Compound  System  Functional  Remark  Vertical valence-band-to-defect transition energy, initial charge +2 [eV]
baddeleyite-type HfO<sub>2</sub>  Sr at the Hf position (Sr<sub>Hf</sub>), total magnetic moment 2 μB for q = +2 and 1 μB for q = +1, metastable configuration at q = +2  DD-r²SCAN  the host also self-traps holes; such values missed their lab check  2.18